orthorhombic ordered Sn0.5Ge0.5S (Pmn21) was studied in LDA (remark: doubtful), where its average electron effective mass equals 0.24 mₑ.

WMoSSe3 (P3m1) (-2.25% biaxial strain in the (0001) plane) was studied in GLLB-SC, where its average electron effective mass equals 0.44 mₑ.

orthorhombic Ba3Ti2SnO9 (Cmmm) (+1.12% shear strain between [010] and [100]) was studied in GGA-PBE (remark: doubtful), where its average electron effective mass equals 1.58 mₑ.

Within GGA-PBE, monoclinic ordered Ge0.1875Si0.8125 (Pm) (+0.75% biaxial strain in the (001) plane) (remark: doubtful) is found to have an average electron effective mass of 0.27 mₑ.

Within PBEsol+D3(BJ), monoclinic Mg4SSeTe2 (Cm) is found to have an average electron effective mass of 0.21 mₑ.

monoclinic Sn2GeSiO8 (C2/m) was studied in r²SCAN, where its average electron effective mass equals 0.26 mₑ.

tetragonal ordered In0.5Al0.5Sb (P-4m2) (+0.8% uniaxial strain along [001]) was studied in PBE+D4, where its average electron effective mass equals 0.04 mₑ.

orthorhombic Ga3P2N (Cmc21) (+2.4% uniaxial strain along [001]) was studied in GGA-PBEsol (remark: doubtful), where its average electron effective mass equals 0.12 mₑ.

AgZn2GaS4 (Pmn21) (on the lattice of AgCd2GaS4) was studied in GGA-PBEsol, where its average electron effective mass equals 0.13 mₑ.

trigonal BaCd2P2 (P-3m1) (+1.6% biaxial strain in the (0001) plane, other dimensions held) was studied in GGA-PBEsol (remark: doubtful), where its average electron effective mass equals 0.05 mₑ.

Within GLLB-SC, InAlB2N4 (Pm) (+3% biaxial strain in the (010) plane) is found to have an average electron effective mass of 0.33 mₑ.

A sheet of VReS4 (-2% biaxial strain in its plane) was studied in BLYP (remark: doubtful), where its average electron effective mass equals 0.66 mₑ.